First-principles data

We ran hybrid DFT (HSE06) on a Mg<sub>In</sub>-Ge<sub>In</sub> pair in bixbyite indium sesquioxide in Ia-3 (charge +1, spin 1/2, on the In site with 6 O at a mean 2.18 Å and the In site with 6 O at a mean 2.19 Å, about C1 symmetry, nucleus: In with 5 O at 2.09 to 2.19 Å, 2.6 Å from the atom with the most spin) (remark: a lower, rearranged state exists) and found that its NQCC of ¹¹⁵In is -137 MHz, its quadrupole asymmetry parameter is 0.36, its spin density integrated over the atom's Voronoi cell is -0.004 electrons, its s-projected spin magnetization within the atom's PAW sphere is -0.007 electrons, its p contribution to the site's PAW-sphere spin magnetisation is -0.006 electrons and its N<sub>d</sub>↑ − N<sub>d</sub>↓ in the atom's PAW sphere is 0.006 electrons.

When Cl on O's site next to Mg on Ga's site in beta-Ga2O3 in C2/m (in its lowest form at each charge) is calculated with DD-r2SCAN (remark: the supercell may bias an open shell's anisotropy; not checked against measurements), the P<sub>min</sub> (q = +1, E<sub>F</sub> at VBM), lowest principal value of the elastic dipole tensor P<sub>ij</sub> (P > 0 for expansion) is 13.5 eV, the elastic dipole tensor, middle principal component, q = +1, E<sub>F</sub> at VBM, positive if the defect expands the lattice is 16.0 eV and the largest principal value of the elastic dipole tensor in charge state +1 with the Fermi level at the VBM (positive for lattice expansion) is 21.8 eV.

When an O atom (bonded to 2 In and 2 Ga at 1.99 to 2.20 Å) in amorphous ternary oxide containing indium and gallium in a mole ratio of 2 to 1 (non-defective cell, melt-quench realization 4) is calculated with r2SCAN with semicore states (remark: such values missed their lab check; a learned potential made the glass), the ¹⁷O quadrupole coupling C_Q (eQV_zz/h) is -2.72 MHz.

We ran TASK on r2SCAN geometries on C2/m β-Ga<sub>2</sub>O<sub>3</sub> with 8.33% V-for-Ga substitution (3.2×10²¹ dopants per cm³) (neutral dopants periodically arranged on sites with 6-fold oxygen coordination, undoped lattice constants from r2SCAN, SOC omitted) (remark: not checked against measurements) and found that its lowest min.-spin V d-level centroid in the CB, E − E<sub>VBM</sub> is 5.56 eV, its lower edge of the lowest minority-spin V d band in the conduction band relative to the VBM is 5.32 eV, its E<sub>top</sub>(lowest minority-spin V d, CB) − E<sub>VBM</sub> is 5.68 eV, its occupation of the lowest minority-spin V d level in the conduction band is 0.0 % and its share on V of the lowest minority-spin V d level in the conduction band is 86 %.

When the B<sub>N</sub> defect in cubic BN (boron nitride) in F-43m (total spin moment of 2 μB in the 0 charge state and 1 μB in the -1 charge state) is calculated with DD-r2SCAN (remark: the spin is unsure), the configuration coordinate displacement ΔQ for the 0/-1 transition is 0.67 amu^½ Å and the maximum atomic displacement between charge states 0 and -1 is 0.10 Å.

When the band of the C-O stretch of O bonded to C and two Mo (the higher in wavenumber of 2 such; one mode per cell) at the reacting site after the step CoCp(CO)2 → Co(C5H5)(CO)* + CO* on clean Mo(110) (1.1 nm² surface cell) is calculated with r2SCAN+rVV10 (remark: the product may have lower forms), the mean internuclear distance r of the bonds taking part in the stretch is 1.271 Å and the Cartesian force constant of the bonded pair projected onto the bond axis is 42.1 eV/Å².

When a Sc<sub>Hf</sub>-N<sub>O</sub> pair in monoclinic hafnium dioxide in P2<sub>1</sub>/c (charge +1, spin 1/2, on the O site with 3 Hf at a mean 2.08 Å, about C1 symmetry, nucleus: Sc with 6 O at 2.05 to 2.26 Å and 1 N at 2.13 Å, part of the defect, 2.13 Å from the atom with the most spin) is calculated with DD-PBE0 on HSE06 geometries, the spin density integrated over the atom's Voronoi cell is -0.003 electrons.

We ran optB88-vdW//rev-vdW-DF2 on the reaction cyclo[C(CH3)(SiCl3)CHCHCHCH]* → cyclo[C(CH3)(SiCl2)CHCHCHCH]* + Cl* on Si-terminated ZrSi2(021) (axes c < a < b) (remark: not checked against measurements) and found that its ΔE<sub>rxn</sub> (species adsorbed separately) is -1.08 eV.

When N on C's site near the interface of nitrided SiO2 on the polar faces of 4H-SiC (interface 1 of nitrided SiO<sub>2</sub> on Si-face 4H-SiC (0001), 6.4 Å into the 4H-SiC) is calculated with hybrid DFT (HSE06) (remark: one site in one model; shallow levels aren't counted), the stable charge state across the 4H-SiC band gap is 1 e.

We ran binary-encounter-Bethe (BEB) theory on G0W0 levels//ωB97X-D3(BJ) on gaseous ZrCp(NH2)3 (name: triamido(cyclopentadienyl)zirconium) (remark: not checked against measurements) and found that its total electron ionization (EI) cross-section maximum is 26.4 Å² and its electron energy at the ionization cross section maximum is 72 eV.

When a C atom (in C4H10O2Sb; bonded to 2 H, O and C; C-O 1.43 Å, C-C 1.51 Å) of the adsorbed product of the step O-H* + Sb(OEt)3 → O-Sb(OEt)2* + EtOH on (101) face of alpha-cristobalite SiO<sub>2</sub> carrying 4.9 hydroxyls per square nanometre as single silanols (surface coverage 0.61 nm⁻²) is calculated with r2SCAN ΔSCF on r2SCAN+rVV10 geometries (remark: its lab check passed, but had no case like this; the product may have lower forms; less sure, as electrons probably drifted into a level that the hole pulls down), the BE(C 1s) relative to E<sub>vac</sub> of the surface prior to adsorption (single-line experimental calibration) is 291.49 eV.

When a C atom (in C5H5Ru; bonded to H, 2 C and Ru; one of 5 alike) of the adsorbed product of the step RuCp2 → Ru(C5H5)* + C5H5* on clean Ta(110) (surface coverage 0.81 nm⁻²) is calculated with PBEsol ΔSCF on r2SCAN+rVV10 geometries (remark: not checked against measurements; the product may have lower forms), the C 1s core-level shift relative to C bonded to H, 2 C and Ru in gas-phase RuCp2 (adsorbate-free surface's work function added) is -0.99 eV.